Calculated properties

Crystal	Space group	Case	Method	Compression modulus [GPa]
ZrNbSe2Te2	P2/m	-	SevenNet-l3i5 (machine-learned potential)	12
cubic ordered Si0.375Ge0.625	P-43m, No. 215	-	DFT-PBE	71
cubic LaPb3	Pm-3m, No. 221	same cell size and shape as LaSn3	MACE-MPA-0 (machine-learned potential)	92
tetragonal La2SbF2Cl	P4mm, No. 99	same cell size and shape as La2AsF2Cl	DFT-r2SCAN	100